Compound & Symmetry & System & Functional & Remark & Result \\
\hline
hexagonal CW & P$\bar{6}$m2, hexagonal & F bound to the C vacancy, F coordinated by 6 W and 8 C, vacancy formation energy included, F referenced to F$_2$ gas and removed C to elemental C & r2SCAN+rVV10 on rescaled r2SCAN geometries & not checked against measurements & solution energy (without zero-point energy) 0.30 eV; solution energy (with zero-point energy from r2SCAN) 0.33 eV \\
TiAl & P4/mmm & He trapped at a vacancy of Ti & r2SCAN+rVV10 on rescaled r2SCAN geometries & not checked against measurements; run without spin, though r2SCAN would give the crystal moments & log10 of the vacancies per host atom needed to trap half of the He (100 °C) -33.8; log10 of the vacancies per host atom needed to trap half of the He (400 °C) -18.8; log10 of the vacancies per host atom needed to trap half of the He (800 °C) -11.9 \\
reaction MoCp(CO)2(NO)* → Mo(CO)2(NO)* + (Cp)* on Mo(110) precovered with 6.8 O per nm² & - & 1.75 nm² of surface per periodic cell & optB88-vdW//rev-vdW-DF2 & the same calculation in rev-vdW-DF2 missed its lab check on clean surfaces' barriers; DFT didn't follow the whole path; the saddle is mainly another motion than the bond's breaking & energy of the transition state relative to the gas-phase reactant -1.72 eV \\
rutile GeO2 & P42/mnm & Ru on Ge's site, net spin 2 μB at charge 0 and 1 μB at charge -1 & r2SCAN & such energies were too low in their lab check & vertical photoionization energy (electron release from charge -1) 0.91 eV; vertical emission energy if radiative (hole capture at charge -1) 1.59 eV \\
gas-phase oxidative addition of CH$_3$CH$_2$I to Pt(CH$_3$)$_2$(CO) to form Pt(C$_2$H$_5$)(CH$_3$)$_2$I(CO) & - & - & CCSD(T)//ωB97X-D3(BJ) & the same calculation in ωB97M-V missed its lab check on activation energies; backside and radical paths weren't searched; its basis overbinds saddles with such heavy atoms, so the barrier is probably too low & activation enthalpy at 298 K (from separated reactants, singlet path) 21.2 kJ/mol \\
amorphous In-Ga oxide (In:Ga = 3:1) & - & O atom (bonded to 3 In and 1 Ga; 3.18 Å from the defect) at an O vacancy (charge +2; the missing O was bonded to 2 In and 1 Ga; nearest metals In at 2.3 Å, Ga at 2.3 Å, In at 2.4 Å, Ga at 3.2 Å and In at 3.4 Å) & HSE06 on r2SCAN geometries & such values missed their lab check; a learned potential made the glass; includes a lasting rearrangement of the glass & quadrupole coupling C_Q of ¹⁷O 1.91 MHz \\
(0001)-oriented hexagonal La$_2$O$_3$ with a hydroxylated surface carrying 10.0 OH sites per nm² & - & N atom (in C4H13HfN2O; bonded to 2 C and Hf; accepting an H bond from O; one of 2 alike) of the adsorbed product of the step O-Hf(NMe2)3* + H2O → O-Hf(NMe2)2(OH)* + HNMe2 (earlier: Hf(NMe2)4 binds at O-H and loses NMe2 as HNMe2), θ = 0.83 nm⁻² & r2SCAN ΔSCF on r2SCAN+rVV10 geometries & its lab check passed, but had no case like this; one of several forms of this termination; the surface is metastable, as it has a lower form; the product may have lower forms; a little less sure, as it converged slowly & core-level N 1s binding energy (from the vacuum level of the adsorbate-free surface, calibrated to one measured line) 400.92 eV \\
amorphous InGaZnO_x (In/Ga/Zn molar ratio 2/3/1) & - & O atom (bonded to 3 In and 1 Zn; 3.58 Å from the defect) at an O vacancy holding one H (charge -1; as H on metal; the missing O was bonded to 1 In, 1 Ga and 1 Zn; nearest metals In at 1.8 Å, Zn at 2.1 Å, Ga at 2.3 Å, In at 3.2 Å and In at 3.3 Å) & r2SCAN & such values missed their lab check; a learned potential made the glass; it may ionize in a larger cell; metals trap two of the electrons, and in HSE06 such forms are almost never as stable as charge +1; includes a lasting rearrangement of the glass & quadrupole coupling C_Q of ¹⁷O -2.07 MHz; field-gradient asymmetry η 0.24 \\
clean InN (11$\bar{2}$0) & - & reaction GaH(g) → GaH* (adsorption of a growth species), cell cross-section 1.40 nm² parallel to the surface & RPBE//r2SCAN+rVV10 & not checked against measurements & adsorption energy (negative if bound) -1.93 eV \\
amorphous InGaZnO_x (In/Ga/Zn molar ratio 5/1/3) & - & In atom (neighbours O at 2.08, 2.11, 2.14, 2.17 and 2.21 Å; nearest metal Zn at 3.00 Å; 2.44 Å from the defect) at an O vacancy (charge +2; the missing O was bonded to 3 In and 1 Zn; nearest metals Zn at 2.2 Å, In at 2.4 Å, In at 2.5 Å, In at 2.6 Å and In at 3.0 Å) & HSE06 on r2SCAN geometries & such values missed their lab check, which had only other elements; a learned potential made the glass & quadrupole coupling C_Q of ¹¹⁵In 212 MHz; field-gradient asymmetry η 0.46 \\
amorphous InGaZnO_x (In/Ga/Zn molar ratio 10/1/1) & - & O atom (of a hydroxyl; neighbours In at 2.19 Å (which has 6 O), In at 2.20 Å (4 O); H at 0.992 Å; 0.99 Å from the defect) at interstitial H (charge -1; as a hydroxyl; nearest metals In at 2.7 Å, In at 2.8 Å, In at 2.8 Å, In at 3.0 Å and In at 3.0 Å) & LAK on r2SCAN geometries & such values missed their lab check; a learned potential made the glass; metals trap two of the electrons, and in HSE06 such forms are almost never as stable as charge +1; includes a lasting rearrangement of the glass; the sign means little, as η is near 1 & quadrupole coupling C_Q of ¹⁷O -5.11 MHz; field-gradient asymmetry η 0.96 \\
amorphous InGaZnO_x (In/Ga/Zn molar ratio 2/1/3) & - & O atom (bonded to 2 In and 2 Zn; 3.86 Å from the defect) at interstitial H (charge -1; as a hydroxyl; nearest metals Zn at 2.4 Å, Ga at 2.4 Å, Zn at 2.4 Å, Zn at 2.7 Å and Ga at 3.1 Å) & r2SCAN & such values missed their lab check; a learned potential made the glass; it may ionize in a larger cell; metals trap two of the electrons, and in HSE06 such forms are almost never as stable as charge +1 & quadrupole coupling C_Q of ¹⁷O 2.64 MHz; field-gradient asymmetry η 0.19 \\
amorphous InGaO_x (In/Ga = 2/1) & - & Ga atom (bonded to 5 O at 1.85 to 2.12 Å), pristine structure from quench run 8 & LAK on r2SCAN geometries & such values missed their lab check; a learned potential made the glass & quadrupole coupling C_Q of ⁷¹Ga -6.7 MHz \\
rupture of the silicon–oxygen bond of the low-k organosilicate model compound Si(CH$_3$)(OH)$_2$-OSiH$_3$ by HF in an aqueous medium & - & 2 additional explicit water molecules, 1 M etchant, associative mechanism & DLPNO-CCSD(T)/CBS//B3LYP-D4 plus ωB97M-V/SMD solvation & this method missed its lab check; the change with temperature is unreliable & log10 of the Eyring rate per bond in s⁻¹ (80 °C, 1 mol/L of etchant) -0.5 \\
gaseous TaCl5(NHMe2) & - & name: pentachloro(dimethylamine)tantalum & G0W0@ωB97X-D3(BJ)//ωB97X-D3(BJ) & not checked against measurements & binding energy of occupied level 13 (counted from the highest, with levels of like energy grouped) 16.4 eV; binding energy of occupied level 14 (counted from the highest, with levels of like energy grouped) 17.1 eV; binding energy of occupied level 15 (counted from the highest, with levels of like energy grouped) 18.2 eV; binding energy of occupied level 16 (counted from the highest, with levels of like energy grouped) 22.3 eV; binding energy of occupied level 17 (counted from the highest, with levels of like energy grouped) 24.0 eV; binding energy of occupied level 18 (counted from the highest, with levels of like energy grouped) 24.5 eV \\
vacuum-separated ZrO$_2$ ($\bar{1}$11) slab containing 6 cation layers and constructed from the monoclinic structure (space group P21/c) & - & 2 substitutional Sm (Zr site, second cation layer) and 1 V_O per 44 Å² supercell, clean slab & LDA on r2SCAN+rVV10 geometries & not checked against measurements; includes a move of the O vacancy to the surface & solution energy (taking up bixbyite Sm2O3 and giving off monoclinic ZrO2) 0.011 eV per Sm; change on doping in the vacuum-level step (face near the dopants minus far face) -0.26 eV \\
shorted capacitor of wurtzite Al0.67Sc0.33N (0001) on Pt(111) and under W-ended WN(0001) & - & 8 cation planes thick, ordered alloy with zigzag chains of the rarer cation, fcc Pt and NiAs-type WN strained to fit the film, abrupt single-domain model & TASK on r2SCAN+rVV10 geometries & not checked against measurements; such voltages were far off in lab checks, mostly with the wrong sign & built-in voltage (top electron barrier minus bottom, at zero displacement field) -0.99 V \\
SiO$_2$(101) (α-cristobalite, 4.9 single silanols/nm²) & - & band of the antisymmetric Si-O stretch of O bonded to two Si (one mode per cell) at the reacting site after the step O-SiMe3* + SiCl4 → O-SiCl3* + SiMe3Cl (earlier: SiMe3(NMe2) binds at O-H and loses NMe2 as HNMe2), cell covering 1.6 square nanometres & r2SCAN+rVV10 & such values missed their lab check in r2SCAN+rVV10; the product may have lower forms & harmonic wavenumber 1137 cm-1; harmonic wavenumber with D in place of H 1137 cm-1 \\
tetragonal ordered In$_{0.5}$Al$_{0.5}$P & P$\bar{4}$m2, tetragonal & silicon atom occupying an indium lattice site & r2SCAN with HSE06 band edges + a hydrogenic model with r2SCAN's band mass & this method missed its lab check & transition level above valence band (+1/0) 2.22 eV; transition level below conduction band (+1/0) 0.05 eV \\
HfZrO4 & Pc & Sc on Hf's site next to a vacancy of O, polar orthorhombic phase, Hf and Zr in alternate (001) planes, charge +2, spin 1/2, on the O site with 2 Hf and 1 Zr at a mean 2.11 Å, about C1 symmetry, nucleus: Zr with 7 O at 2.09 to 2.22 Å, 2.17 Å from the atom with the most spin & PBEsol on HSE06 geometries & - & quadrupole coupling eQVzz/h of ⁹¹Zr 11.5 MHz; net spin on the atom (in its Voronoi cell) -0.010 electrons \\
wurtzite AlN & P63mc & Be on Al's site next to a vacancy of N, charge +1, spin 1/2, about Cs symmetry, nucleus: N with 4 Al at 1.84 to 1.91 Å, 1.84 Å from the atom with the most spin, mean of 2 alike & HSE06 & - & isotropic ¹⁴N hyperfine coupling a 6.32 MHz; axial ¹⁴N hyperfine coupling b (A∥ = a + 2b) 1.57 MHz; quadrupole coupling eQVzz/h of ¹⁴N 0.34 MHz; field-gradient asymmetry η 0.49; net spin on the atom (in its Voronoi cell) 0.031 electrons; net s spin on the atom (in its PAW sphere) 0.002 electrons \\
baddeleyite-type HfO$_2$ & - & sulfur atom occupying an oxygen lattice site paired with a tungsten atom occupying a hafnium lattice site, charge -1, spin 3/2, on the O site with 3 Hf at a mean 2.08 Å, about C1 symmetry, nucleus: Hf with 7 O at 2.05 to 2.31 Å, 3.13 Å from the atom with the most spin & DD-PBE0 on HSE06 geometries & hardly checked against measurements for such a metal; the isotropic part lacks core polarization & isotropic ¹⁷⁷Hf hyperfine coupling a 6.09 MHz; axial ¹⁷⁷Hf hyperfine coupling b (A∥ = a + 2b) -0.13 MHz \\
hydroxylated α-Al2O3(1-102), with 4.1 terminal OH and 4.1 bridging OH per nm² & - & recoil ejection of Al(OH) from the surface, 20.88 eV center-of-mass recoil of Al(OH) along the outward normal, with its Al atom 2.26 Å below the highest atom and 5 Al-O bonds to the substrate, cell area 1.22 nm², T = 0 K, one trajectory & r2SCAN molecular dynamics & - & kinetic energy of the Al(OH) along the normal (at 5.63 fs) 19.52 eV; kinetic energy of the Al(OH) along the normal (at 11.48 fs) 16.55 eV; kinetic energy of the Al(OH) along the normal (at 17.89 fs) 12.97 eV; kinetic energy of the Al(OH) along the normal (at 25.24 fs) 9.42 eV; kinetic energy of the Al(OH) along the normal (at 32.32 fs) 6.79 eV; kinetic energy of the Al(OH) along the normal (at 42.82 fs) 5.30 eV \\
SiH$_3$ adsorbed on the Si-terminated Mo$_3$Si(110) surface precovered with 17.7 Si atoms/nm² & - & 1.35 nm² of surface per periodic cell & RPBE//rev-vdW-DF2 & the same calculation in rev-vdW-DF2 missed its lab check on clean surfaces; the search may have missed a lower arrangement of the layer & formation energy (against SiH4(g) and H2(g)) -0.19 eV; change in adsorption energy from the clean surface (positive if weaker) 0.49 eV \\
O vacancy with added 2 H near the interface of SiO2 on Si(001) (model 3) & - & z = 5.6 Å into amorphous SiO$_2$, with z = 0 at interface 1 & HSE06 & one site in one model; includes a wider rearrangement of the stack; not checked against measurements & binding energy (positive if bound) relative to 2 separate atoms of interstitial H 5.4 Å into the amorphous SiO2 (Fermi level at the VBM of Si) 2.29 eV; binding energy (positive if bound) relative to 2 separate atoms of interstitial H 5.4 Å into the amorphous SiO2 (Fermi level at mid-gap of Si) 3.41 eV; binding energy (positive if bound) relative to 2 separate atoms of interstitial H 5.4 Å into the amorphous SiO2 (Fermi level at the CBM of Si) 4.52 eV \\
reaction TiCpCl2* → TiCpCl* + Cl* on Si/Ti-terminated C54-TiSi2(131) (axes a < b < c) & - & - & r2SCAN+rVV10//rev-vdW-DF2 & the same calculation in rev-vdW-DF2 missed its lab check & activation barrier from the adsorbed reactant 0.60 eV \\
intermediate of the gas-phase reaction CoCp2 + Si(OCH3)(OSiH3)3 → Co(CH3O)Cp + Si(OSiH3)3(cyclo[CHCHCHCHCH]) & - & doublet, with both the old and the new bonds; second reactant: a molecular model of a methoxy group; surface modeled: silica & ωB97X-D3(BJ) & - & entropy at 298 K and 1 bar relative to the separated reactants -241.0 J/(mol K); total Hirshfeld charge on the first reactant's atoms 0.32 e; net spin population on the first reactant's atoms 0.98 \\
bare Rh(111) & - & ordered monolayer of the phosphonic acid C12H11O3P (R-PO(OH)2 → RPO3H* + ½ H2, R = biphenyl-4-yl), 3.22 molecules per nm², 1 per cell & optB88-vdW on rev-vdW-DF2 geometries & this kind of calculation missed its lab check; such changes were mostly too negative; noisy by about 0.05 eV & change in work function on coating -1.31 eV \\
aqueous PAA + HF oxidation of the Ge–Si bond of Ge(OH)$_3$–SiH$_3$, a SiGe cluster model & - & stepwise oxidation by 1 molar preassociated etchant with 3 added explicit waters & LC-ωPBE-D3(BJ)/SMD//B3LYP-D4 & this method missed its lab check; the vibrations don't confirm a saddle & Gibbs energy of the eighth transition state relative to the separated reactants (H transfer, 25 °C) 31.6 kJ/mol \\
gas-phase abstraction Cu(N,N'-diisopropylacetamidinate) + O → Cu(CH$_3$CH(CH$_2$)NC(CH$_3$)NCH(CH$_3$)CH$_3$) + OH & - & iPr-amd: N,N'-diisopropylacetamidinate & ωB97M-V//ωB97X-D3(BJ) & this method missed its lab check on activation energies; the saddle lies below the separated products & activation enthalpy at 298 K (from separated reactants, triplet path) -184.2 kJ/mol \\
Ga3AlP4 & P-43m & B on Ga's site, an ordered alloy & DD-RSH-CAM & - & only stable charge 0.00 e \\
unmodified TiN (100) surface & - & ordered monolayer of the amine C10H6F17N (R-NH2 → RNH2*, R = 1H,1H,2H,2H-perfluorodecyl), 3.74 molecules per square nanometre, with 2 in the computational cell & optB88-vdW on rev-vdW-DF2 geometries & this kind of calculation missed its lab check; such changes were mostly too negative; noisy by about 0.05 eV & change in work function on coating -0.17 eV \\